Formula & Symmetry & System & lab value & Method & Remark & Result \\
\hline
Ag$_2$CuSn & No. 31 & (100) facet, film thickness 9.2 Å & - & optB88-vdW & doubtful: it includes the strain energy of another functional's geometry & surface energy σ 0.81 J m⁻² \\
ZrTiVN$_3$ & No. 156 & (11-20) facet, film thickness 4.6 Å & - & r2SCAN & - & work function 3.00 eV \\
galena (lead monosulfide) & - & (001) facet, film thickness 9.0 Å & PbS (Fm-3m): electron affinity 4.6 eV (300 K) & PBE & - & electron affinity (EA) 3.44 eV \\
MoPt & - & (001) film, about 10 Å thick ({10-10} on the underlying hexagonal axes), with Ir for the outermost Pt & - & optB86b-vdW & - & density of states within about 0.2 eV of the Fermi energy 0.811 states/eV per atom \\
ordered Zr$_{0.25}$Ti$_{0.75}$Se$_2$ & - & isolated sheet & - & HSE06 & - & work function 5.21 eV \\
ordered HgSe$_{0.5}$Te$_{0.5}$ & No. 160 & (11-20) facet, film thickness 6.9 Å & - & r2SCAN & - & ionization energy 5.28 eV \\
In3Ga2P5 & I-4m2 & (100) surface, 6.1 Å film & - & PBE & - & surface energy σ 0.67 J m⁻² \\
W3Ge2Si4 & C2/m & (010) surface, 4.6 Å film & - & PBEsol & - & work function 4.61 eV \\